[HSE06] tetragonal Ti2MnIr2CuGa2 [No. 115]: density of electronic states g(E) within roughly 0.2 eV on either side of the Fermi level = 0.237 states/eV per atom
[r2SCAN] trigonal CdBePH [No. 156]: density of electronic states g(E) within roughly 0.2 eV on either side of the Fermi level = 0.133 states/eV per atom
[r2SCAN] Ca2Mg2Au4AlGa [C222], -3% biaxial strain in the (010) plane (remark: doubtful): density of electronic states g(E) within roughly 0.2 eV on either side of the Fermi level = 0.393 states/eV per atom
[r2SCAN-L] trigonal CuZrSe2 [No. 164]: density of electronic states g(E) within roughly 0.2 eV on either side of the Fermi level = 0.455 states/eV per atom, mean Fermi velocity ⟨v_F⟩ = 4.797 10⁵ m/s
[HSE06] CuSbSe [Pmn21]: density of electronic states g(E) within roughly 0.2 eV on either side of the Fermi level = 0.295 states/eV per atom
[r2SCAN] cubic Mg2Sc6C [No. 225]: density of electronic states g(E) within roughly 0.2 eV on either side of the Fermi level = 1.001 states/eV per atom
[optB88-vdW] fluorite-type lutetium dihydride, under +4.5% shear between [001] and [110]: density of electronic states g(E) within roughly 0.2 eV on either side of the Fermi level = 0.198 states/eV per atom, mean Fermi velocity ⟨v_F⟩ = 7.024 10⁵ m/s, E(ε) − E(0) = 5.161 meV/atom, shear component of the stress tensor = 3.560 GPa
[HISS] tetragonal YFe2SiP [No. 107]: density of electronic states g(E) within roughly 0.2 eV on either side of the Fermi level = 0.272 states/eV per atom, Hill shear modulus = 132.9 GPa, Young's modulus E in the Hill approximation = 315.0 GPa, elastic constant C11 = 396.0 GPa, elastic constant C12 = 83.43 GPa, elastic constant C13 = 83.77 GPa